hybrid DFT (HSE06) run on beta-gallium oxide [C2/m], palladium-on-gallium substitution, defect with net charge +1 on a six-coordinate (octahedral) Ga site finished: on-site IFC of Pd (softest axis) = 37.6 eV/Å², intermediate principal on-site spring constant k_mid of palladium = 43.7 eV/Å², largest eigenvalue of the on-site force-constant matrix of Pd = 45.7 eV/Å²